Simulation summary

SiH₃Cl adsorbed on Br-precovered (7.4 nm⁻²) Si-terminated Mo₃Si(110), 1.35 nm² cell / optB88-vdW//rev-vdW-DF2 (remark: the same calculation in rev-vdW-DF2 missed its lab check on clean surfaces; it binds differently on the clean surface) / ΔE_ads relative to the clean surface (positive = weaker adsorption) 1.09 eV
the reaction CH3CH(CH3)OH* → CH3CH(CH2)OH* + H* on Rh(111) precovered with 1.9 (Cp) per nm², 1.57 nm² cell / RPBE//rev-vdW-DF2 (remark: any barrier to entering the layer is left out) / transition-state level on the energy profile, with the gas-phase reactant as zero 1.48 eV
α-SnO, interstitial hydrogen atom neighboring an interstitial hydrogen atom (Hᵢ–Hᵢ), charge +2, C1 symmetry, local vibrational mode: the 2nd highest of 6, mainly a stretch of O-H / HSE06 at r2SCAN's lattice (remark: the structure may be metastable in r2SCAN) / ω_harm 3393 cm-1
zinc blende CdTe, fluorine substituting for tellurium (FTe), net spin 1 μB at charge 0 and 0 μB at charge -1 / DD-r2SCAN (remark: one charge is never the lowest (negative U); it has rearranged away from the named sites; one vibration describes it poorly; such barriers missed their lab check, and real ones can be far lower) / non-radiative electron-capture barrier by Marcus theory, starting from charge state 0 0.01 eV / Marcus hole-capture barrier, q = -1 0.06 eV